Calculated properties

CdSrO2 [R-3m] was studied in SCAN (remark: doubtful: it includes the strain energy of another functional's geometry), where its energy of formation equals -2.14 eV per atom.
MnAu2 [I4/mmm] was studied in DFT (r2SCAN), where its energy of formation equals -0.31 eV per atom.
Within r²SCAN+SOC, YCuTe2 [I-42d] is found to have an energy of formation of -0.84 eV per atom.
SrCuZn2Ga [Imm2] was studied in PBEsol+D3(BJ), where its energy of formation equals -0.23 eV per atom.
Within DFT (r2SCAN), zinc-blende AlP [F-43m] is found to have an energy of formation of -0.75 eV per atom. Experimentally, it has a formation enthalpy of -164.5 kJ/mol (298 K, relative to white phosphorus).
In3Co2 [P-3m1] was studied in PET-OMat-S (machine-learned potential), where its energy of formation equals 0.06 eV per atom.
NaAuF6 [R-3] was studied in DFT-PBEsol, where its energy of formation equals -1.46 eV per atom.
PdO2F [C2221] was studied in MS-PBEl, where its energy of formation equals -0.39 eV per atom.
Within hybrid DFT (HSE06), Fr3CsBr4Cl4 [Amm2] is found to have an energy of formation of -1.42 eV per atom.
Within rMS-RPBEl, AlSc5N6 [P2/m] (remark: doubtful: it includes the strain energy of another functional's geometry) is found to have an energy of formation of -1.64 eV per atom.
Within DFT-PBEsol, PtLaO4 [P-1] is found to have an energy of formation of -1.57 eV per atom.
Within vdW-DF-C09, HfIr2 [Cmmm] (remark: doubtful: it includes the strain energy of another functional's geometry) is found to have an energy of formation of -0.88 eV per atom.
Zn6Ag2B [Fm-3m] was studied in BEEF-vdW, where its energy of formation equals 0.19 eV per atom.
ZnRhZr2 [Fm-3m] was studied in DFT-PBEsol, where its energy of formation equals -0.45 eV per atom.
Within MACE-MPA-0 (machine-learned potential), Sn2Ag [R-3m] (remark: doubtful) is found to have an energy of formation of 0.02 eV per atom.
Within hybrid DFT (HSE06), AuRhCuZn [F-43m] (remark: doubtful: it includes the strain energy of another functional's geometry) is found to have an energy of formation of -0.26 eV per atom.